First-principles data

SrPbAl4O2(BO3)4 (P-1) was studied in r2SCAN meta-GGA, where its formation energy per atom equals -2.83 eV atom⁻¹.

Ti5Mo2N7 (P-3m1) was studied in r2SCAN meta-GGA, where its volume equals 9.6 Å³ per atom.